First-principles data

1. Cu2TiBr6 (space group R-3): r2SCAN+rVV10 elastic stiffness c33 32.97 GPa, elastic stiffness c44 6.97 GPa, Poisson's ratio (Voigt–Reuss–Hill average) 0.293
2. GePb3C3Sn (space group R3m): HSE E_form 1.16 eV atom⁻¹
3. WNi6Zn (space group P4/mmm): r²SCAN calculated bandgap energy 0.00 eV
4. BaScLiSSe2 (space group Cmcm): GW (G₀W₀@r2SCAN) calculated minimum direct energy gap 2.865 eV
5. BaAl2Se2Te2 (space group Cccm), +2% uniaxial strain along [100], other dimensions held: DD-r2SCANH+SOC calculated bandgap energy 3.39 eV
6. SrCoO6Br (space group P312): GGA-PBEsol (remark: doubtful) mean electronic dielectric constant ε∞ 7.961, directionally averaged long-wavelength refractive index 2.822
7. LiLuC (space group F-43m): DD-RSH-CAM calculated minimum direct energy gap 1.414 eV
8. SnGe5Si2 (space group Amm2): vdW-DF2 E_form 0.08 eV atom⁻¹
9. Ti3TaSi2 (space group Cmmm): r²SCAN E_form -0.54 eV atom⁻¹
10. BaI2 (space group P-62m): TPSS calculated minimum direct energy gap 3.242 eV
11. PbGe2Te3 (space group Cm): DD-r2SCANH calculated bandgap energy 0.88 eV
12. Hg2InAlI4 (space group P1), +2.25% biaxial strain in the (001) plane: LDA volume per atom 35.7 Å^3/atom
13. Re2GaC (space group R3m): GGA-PBEsol E_form 0.29 eV atom⁻¹
14. MgLaZnIn2 (space group I-4m2): r²SCAN E_form -0.44 eV atom⁻¹
15. La2Co3AgSi4 (space group C222): AM05 magnetization M 0.23 μB per atom
16. Ga5PBi3Sb (space group Imm2): GGA-PBEsol volume per atom 28.5 Å^3/atom
17. La3Y3Zn3Mg2Al (space group Imm2): r²SCAN (remark: without LO-TO splitting) ω_max(Γ) 226 1/cm
18. zinc-blende AlN: GGA-PBEsol mean electronic dielectric constant ε∞ 4.646, directionally averaged long-wavelength refractive index 2.155, signed birefringence (nε − nω) 0.000; vs observed: electronic permittivity = 4.2 (zinc blende); AlN (P63mc): refractive index = 2.15 (infrared)
19. rocksaline MgMoN2, biaxial ε∥ = -1.5%, (10-10) plane: SevenNet-0 (machine-learned potential) E_strained − E_unstrained 6.593 meV per atom, average of the two in-plane principal stresses (tension taken as positive) -7.243 GPa
20. LaNb2Al4 (space group I4/mmm): GGA-PBEsol (remark: without LO-TO splitting) ω_max(Γ) 337 1/cm
21. Pb4CdHgS4Se2 (space group P1): MS1 E_form -0.40 eV atom⁻¹
22. Hf3Se2 (space group I4/mmm): HSE (remark: doubtful: it includes the strain energy of another functional's geometry) E_form -1.06 eV atom⁻¹
23. Cu2Sb (space group Fm-3m): HSEsol calculated bandgap energy 0.00 eV; vs observed: Cu2Sb (P4/nmm): band gap = 0 eV (a metal, no gap)
24. La2MoWN6 (space group Pm): BEEF-vdW (remark: doubtful: this method may have relaxed the cell to another structure than the given one) calculated bandgap energy 0.38 eV
25. SnGeSb2S5 (space group R3m): r2SCAN+rVV10 lowest optical phonon frequency at Γ (imaginary shown as negative) 27.43 1/cm
26. Ca2CuAuN (space group P4/mmm): SevenNet-l3i5 (machine-learned potential) lowest optical phonon frequency at Γ (imaginary shown as negative) 47.46 1/cm
27. TlYTe2 (space group R3m): LDA polycrystalline shear modulus in the Voigt-Reuss-Hill approximation 20.49 GPa, Hill-averaged Young's modulus 52.43 GPa, elastic stiffness c11 60.61 GPa, elastic stiffness c12 24.27 GPa, elastic stiffness c13 28.87 GPa, elastic stiffness c33 74.42 GPa
28. ZrTe (space group P-6m2), +2.4% biaxial strain in the (10-10) plane: HSE E_strained − E_unstrained 16.13 meV per atom, average of the two in-plane principal stresses (tension taken as positive) 4.504 GPa
29. PbCd2STe2 (space group P3m1): PBEsol+SOC (remark: without LO-TO splitting) ω_max(Γ) 236 1/cm
30. BeMgSnSiP4 (space group I-4): MGGAC effective mass of electrons 0.34 m_0
31. BaLaCu2Sb2 (space group P-3m1): PET-MAD-S 1.6 (machine-learned potential) polycrystalline shear modulus in the Voigt-Reuss-Hill approximation 32.78 GPa, Hill-averaged Young's modulus 82.51 GPa, elastic stiffness c11 110.7 GPa, elastic stiffness c12 41.23 GPa, elastic stiffness c13 34.95 GPa, elastic stiffness c33 78.15 GPa
32. CuHfSn (space group P63mc), on the lattice of CuTiSn: SCAN calculated bandgap energy 0.00 eV